r2SCAN predicts that a sheet of Ga$_{6}$Se$_{5}$S has a unit-cell parameter a of 3.742 Å, a unit-cell edge length b of 19.44 Å and a distance between the outermost atomic planes of 4.794 Å.

PBE predicts that ZnMgO$_{2}$ (space group Cm, No. 8) ((10$\bar{1}$0) biaxial strain, ε$_{∥}$ = -2%) has a unit-cell parameter a of 5.831 Å, a unit-cell edge length b of 3.234 Å and a cell length c of 5.103 Å.

PBEsol predicts that a scandium substitutional on yttrium (Sc$_\text{Y}$) in NbYO$_{4}$ (space group P2/c, No. 13) (1-in-4 replacement) has a unit-cell parameter a of 5.048 Å, a unit-cell edge length b of 5.356 Å, a cell length c of 5.227 Å, a ⟨d⟩ from the doped site to its 8 NNs of 2.268 Å and a lattice volume change on a per-atom basis of -2.458 %.

r2SCAN gives a copper substitutional on nickel (Cu$_\text{Ni}$) in D019 Ni$_{3}$Zr (space group P6$_{3}$/mmc, No. 194) (1-in-18 replacement) a unit-cell parameter a of 5.265 Å, a cell length c of 4.305 Å, a ⟨d⟩ from the doped site to its 12 NNs of 2.635 Å and a lattice volume change on a per-atom basis of 0.568 %.